Computed values

## In<sub>2</sub>Ru [P4/mmm, tetragonal]
r2SCAN meta-GGA results
formation energy per atom: -0.17 eV per atom

## Hf<sub>6</sub>CO<sub>2</sub> [P-31m, trigonal]
r2SCAN meta-GGA results
formation energy per atom: -1.46 eV per atom

## ZrTiTe3 [P-31c]
r2SCAN+rVV10 results
formation energy per atom: -0.99 eV per atom

## In<sub>2</sub>CuAgS<sub>4</sub> [I-4, tetragonal]
r2SCAN meta-GGA results
formation energy per atom: -0.60 eV per atom